| crystal | symmetry | measured | functional | remark | result |
|---|---|---|---|---|---|
| ordered In0.4Al0.6N | No. 4 | - | r²SCAN | - | theoretical direct band gap 2.36 eV |
| MnAlF7 | P21/c | - | r²SCAN+U | - | theoretical direct band gap 2.02 eV |
| CuYTl2Se3 | No. 194 | - | HSE | - | theoretical direct band gap 1.69 eV; theoretical E_g^SOC 0.78 eV |
| Mn3O2(OH)2 | I213 | - | r²SCAN+U | - | theoretical direct band gap 1.37 eV |
| Ti2GaSbO8 | No. 13 | - | r²SCANh | - | theoretical direct band gap 4.32 eV; theoretical E_g^SOC 4.15 eV; ρ_calc 5.55 g/cm³; ΔE vs. competing phases 27 meV/atom |
| PtRuP4 | No. 4 | - | HSE | - | theoretical direct band gap 1.52 eV; theoretical E_g^SOC 1.02 eV |
| IrMgBa2O6 | No. 166 | - | HSE | - | theoretical direct band gap 1.96 eV; ρ_calc 7.14 g/cm³; ΔE vs. competing phases 25 meV/atom |
| Y3TiO6 | R-3 | - | r²SCAN+U | - | theoretical direct band gap 1.67 eV |
| MgSr3O4 | No. 58 | - | r²SCAN+U | - | theoretical direct band gap 2.42 eV |
| BaSb2Te4 | No. 62 | - | HSEsol | - | theoretical direct band gap 0.79 eV; theoretical E_g^SOC 0.53 eV; ρ_calc 6.16 g/cm³; ΔE vs. competing phases 25 meV/atom |
| HgCd2Te3 | Imm2 | - | HSEsol | - | theoretical direct band gap 0.96 eV; ρ_calc 6.59 g/cm³; ΔE vs. competing phases 3 meV/atom |
| GaCO3F | No. 11 | - | r²SCAN+rVV10 | - | theoretical direct band gap 4.82 eV |
| Al2W3N6 | P6322 | - | HSE | - | theoretical direct band gap 1.94 eV |
| Cr(NH3)4O(OH)·2H2O | No. 8 | - | HSE | - | theoretical direct band gap 3.67 eV |
| bismuth oxide | No. 8 | Bi2O3 (β, tetragonal, P-421c): band gap 2.58 eV | HSE | - | theoretical direct band gap 2.79 eV |
| Sr5Be10Sc4O21 | Imm2 | - | HSE | - | theoretical direct band gap 2.92 eV |
| Ga3AuO6 | No. 10 | - | r²SCAN | - | theoretical direct band gap 2.13 eV |
| Ca3ScMoO6 | R-3c | - | HSE | - | theoretical direct band gap 2.28 eV |
| HfTbNa3O5 | No. 2 | - | r²SCAN | 4f levels left out | theoretical direct band gap 5.08 eV |
| rhombohedral Al4C3 | R-3m | - | HSE | - | theoretical direct band gap 2.90 eV |
| MgCa2O3 | No. 31 | - | r²SCAN | - | theoretical direct band gap 4.08 eV |
| BiFeO3 | R-3 | BiFeO3 (R3c): density 8.37 g/cm³ | HSE | - | theoretical direct band gap 4.12 eV; ρ_calc 6.27 g/cm³; ΔE vs. competing phases 125 meV/atom |
| W4S9 | R3m | - | HSE | - | theoretical direct band gap 2.04 eV |
| FeMn2LiTe4 | No. 121 | - | HSE | - | theoretical direct band gap 1.47 eV |